We ran WC on CaZnSeTe in R3m and found that its E_form is -0.8 eV/atom.

We ran HSEsol on Au4BaBi4 in I4/m, no. 87 (remark: doubtful) and found that its DOS within ~0.2 eV of EF is 0.306 states/eV per atom.

We ran GW (G0W0 from r2SCAN) on Zn3S2Se in P63mc (at 2 GPa) and found that its calculated minimum vertical band gap is 3.180 eV.

We ran r2SCAN on Br4KLa in P4/mmm, no. 123 and found that its elastic stiffness coefficient c33 is 35.12 GPa, its elastic stiffness coefficient c44 is 6.52 GPa, its Hill-averaged Poisson ratio is 0.306, its longitudinal wave speed cL in a polycrystal is 3.185 km s⁻¹, its transverse elastic wave velocity in the polycrystal is 1.685 km s⁻¹ and its Debye temperature from elastic constants is 172.5 K.

When Br in Cmce, no. 64 (under an applied pressure of 2 GPa) is calculated with r2SCAN+D3(BJ), the conduction-band effective mass is 2.67 m_e.

When Au4Cd3Nb in P4/mmm, no. 123 is calculated with r2SCAN, the bulk modulus B0 is 122 GPa.

We ran r2SCAN on NiRh2Ti3 in P-3m1, no. 164 (in the unit cell of NiRh2Al3) and found that its avg. NN distance rNN is 2.525 Å and its average Ti-site bond length (first coordination sphere) is 2.682 Å.

When Cu5Ir2Ni in C2/m, no. 12 is calculated with PET-OMat-S (machine-learned potential), the E_form is 0.1 eV/atom.

When Sr3In2O5Se in P4/mmm is calculated with r2SCAN, the elastic stiffness coefficient c33 is 100.2 GPa, the elastic stiffness coefficient c44 is 18.03 GPa, the Hill-averaged Poisson ratio is 0.345, the longitudinal wave speed cL in a polycrystal is 4.768 km s⁻¹, the transverse elastic wave velocity in the polycrystal is 2.320 km s⁻¹ and the Debye temperature from elastic constants is 298.8 K.

We ran PBEsol on Nb5Ru in Cmmm, no. 65 and found that its E_form is -0.2 eV/atom.

When Au5Li4 in I4/mmm, no. 139 is calculated with r2SCAN, the volume is 16 Å³ per atom.

When OSc2Y6 in Fm-3m, no. 225 is calculated with r2SCAN, the bulk modulus B0 is 51 GPa.

When CoMnV6 in Cmmm, no. 65 (under an applied pressure of 2.5 GPa) is calculated with PBEsol, the volume is 12 Å³ per atom.

We ran SCAN on BiIrO6Rb in P312, no. 149 and found that its net magnetization is 0.0 μB per atom.

We ran vdW-DF-cx on Cu10AlIn in P-62m and found that its E_form is 0.0 eV/atom.

We ran HSE06 on I4Na2Pb in Imma, no. 74 (Imma site ordering, fraction of unlike pairs = 46%) and found that its volume is 40 Å³ per atom.